First-principles data

α-cristobalite SiO2(101) with 4.9 single silanols per nm², reaction O-SiH2(SiH3)* + O3 → O-SiH(SiH3)(OOOH)* (oxidant's insertion; following O-H* + Si3H8 → O-SiH2(SiH3)* + SiH4; the grafted Si is bonded to one O of the surface), 1.63 nm² cell by rev-vdW-DF2//r2SCAN+rVV10 (remark: not checked against measurements) → pre-reaction adsorption energy, negative when bound -0.32 eV, reaction energy with the separated reactants as the zero of energy, to the product -3.37 eV, energy change from the separated reactants to the product, at the best site located -3.61 eV
Si(100)(2×1) with two Br atoms per dimer (one on each Si), etch step (*Si)2SiBr2 + HF(g) → (*Si)SiBr2F + *SiH (HF breaking the Si-Si back bond; once the site has reacted with 1 Br2), 1.18 nm² supercell by r2SCAN+rVV10 (remark: not checked against measurements; includes the strain of a crowded layer; one ligand starts as a bridge to another atom) → initial-state adsorption energy E<sub>ad</sub> (negative for binding) -0.21 eV, product energy minus the sum of the isolated reactant energies -0.75 eV, relative energy of the product at the best site found (separated reactants as zero) -1.69 eV
GaAs(001)-c(4×4)α, otherwise clean, reaction AsH2C(CH3)3(g) + CH3* → AsHC(CH3)3* + CH4(g) (exchange with a surface group; the molecule's H atom bonds to the surface group's C atom, and the rest of the molecule stays on the surface) at a surface Ga atom, with H on a neighbouring As, dimer in the middle of its block, 1.28 nm² surface cell by RPBE//r2SCAN+rVV10 (remark: not checked against measurements) → pre-reaction adsorption energy, negative when bound -0.06 eV, ΔE<sub>rxn</sub> from the separated reactants to the separated products 0.11 eV, pre-desorption reaction energy, from separated reactants to adsorbed products 0.24 eV, desorption energy E<sub>des</sub> (gaseous product) -0.13 eV
Ge(111) with a monolayer of H (one on each outermost Ge atom), etch step (*Ge)SiHCl2 + HF(g) → *GeH + SiHCl2F(g) (HF breaking the last Si-Ge back bond), 1.25 nm² supercell by r2SCAN+rVV10 (remark: not checked against measurements) → initial-state adsorption energy E<sub>ad</sub> (negative for binding) -0.23 eV, ΔE (separated reactants → separated products) -0.98 eV, energy change on forming the adsorbed products from the separated reactants -1.20 eV, desorption energy E<sub>des</sub> of the volatile product 0.23 eV